Computed values

1. BeGa2SnAs4 [I-42m]: HSE06 with spin-orbit coupling, on the junction's k-mesh calculated band gap of the junction material with spin-orbit coupling 1.40 eV